Simulation summary

HSE06 gives Rb₂TiCl₂F₄ (space group C2/m) a calculated minimum vertical gap between the valence and conduction bands of 4.95 eV and a calculated electronic band gap E_g with SOC included of 4.90 eV. r2SCAN+U predicts that BiNi₂BP₂O₁₀ (space group P2₁/m) has a bulk modulus divided by modulus of rigidity of 1.86, a v_l of 6.21 km s⁻¹, a speed of sound (transverse waves) of 3.48 km s⁻¹, a Debye sound velocity v_D of 3.87 km s⁻¹, a T_D of 522 K and a lower limit of lattice thermal conductivity of 1.5 W/m-K. r2SCAN+rVV10 gives Ba₆TeS₄ (space group Cmcm) an electron population outside the atomic regions per formula unit of 0.22. r²SCAN gives MgNbFeIr (space group F4̄3m) an avg. Bader vol. (Mg) of 4.9 Å^3, an avg. Bader vol. (Nb) of 14.2 Å^3, an avg. Bader vol. (Fe) of 15.3 Å^3 and an avg. Bader vol. (Ir) of 25.9 Å^3. r²SCAN gives Y₄MgSe₅ (space group I4/m) a ħω_p of 3.79 eV, a root-mean-square Fermi velocity of 5.65 ×10⁵ m/s, an interconnect figure of merit ρλ of 21.3 ×10⁻¹⁶ Ω m², an ω_p,min of 3.22 eV, an ω_p,max of 4.74 eV and a ρ_0λ along the best axis of 14.8 ×10⁻¹⁶ Ω m². r²SCAN gives Ag2Cr2SbS6 (space group C2/m) an electron m* (∥ a) of 3.9 m0, an electron effective mass along [010] of 4.0 m0 and a m_e* (⊥ ab) of 12 m0. r2SCAN+rVV10 gives InTeI (space group P2₁/c) an elastic stiffness C44 of 9.2 GPa, an elastic stiffness C55 of 10.7 GPa, an elastic stiffness C66 of 5.6 GPa, an elastic stiffness C15 of -4.3 GPa, an elastic stiffness C25 of -2.6 GPa and an elastic stiffness C35 of -1.0 GPa. r²SCAN predicts that Mn₂Au₃ (space group I4/mmm) has a heat of formation of -0.33 eV atom⁻¹. r2SCAN+rVV10 predicts that Rb2InSb2 (space group C2/m) has a minimum indium–antimony bond distance d_min of 2.91 Å, a smallest antimony–antimony separation d_min of 2.91 Å and a minimum rubidium–antimony bond distance d_min of 3.45 Å. r2SCAN+rVV10 gives Cs₃YTh₂S₆ (space group C2/m) an imaginary dielectric function ε_2 (interband only) at 3 eV of 0.38 and an imaginary dielectric function ε_2 (interband only) at 5 eV of 5.6. r²SCAN gives SrAu₅Si₂ (space group Immm) an avg. Bader vol. (Sr) of 18.5 Å^3, an avg. Bader vol. (Au) of 22.5 Å^3 and an avg. Bader vol. (Si) of 13.2 Å^3. r²SCAN gives Zr₂Ni₃Si (space group P6₃/mmc) a calculated bandgap energy of 0.00 eV. r2SCAN+rVV10 shifted to the HSE06 gap predicts that Ba₃PuSe₇ (space group Imm2) has a calculated optical absorption onset relative to E_g of 0.32 eV, a lowest photon energy with direct absorption coefficient α_dir ≥ 10 μm⁻¹ of 1.63 eV, an optical absorption coefficient for vertical transitions at a wavelength of 589 nm of 9.8 per μm and a η_max of an ideal 0.5 μm thick solar cell (direct transitions only) of 24.1 %. HSE06 gives Y₂ZnPtO₆ (space group P2₁/c) a calculated minimum vertical gap between the valence and conduction bands of 3.56 eV, a calculated electronic band gap E_g with SOC included of 3.49 eV and a calculated lowest direct bandgap including spin-orbit interaction of 3.49 eV. r²SCAN gives CaCu4Ge2 (space group R-3m) a size of the Ge NMR quadrupolar coupling C_Q of 24.7 MHz and a highest NQR transition frequency for Ge of 4.12 MHz. r2SCAN+rVV10 predicts that Ba3GaSb3 (space group Cmce) has a conduction-band density-of-states effective mass of 0.50 m0, an effective density of states at the conduction band edge at room temperature of 8.7e+18 cm⁻³, an energy difference between the first and second conduction bands of 0.25 eV, a hole eff. mass of 0.53 m0, an effective hole mass for density of states calculations of 0.62 m0 and a VB effective density of states at room temperature of 1.2e+19 cm⁻³.